Simulation summary

Task: estimate the r2SCAN+rVV10 result for the reaction GaCl3(g) → GaCl2* + Cl* (dissociative adsorption; GaCl2 goes to the Al atom and Cl to the N atom) at two bonded surface atoms (bare Al and bare N) on clean AlN(11-20) (1.07 nm² cell) (remark: this method missed its lab check on barriers; other bonds change too).
Answer: ΔE‡_rev 0.45 eV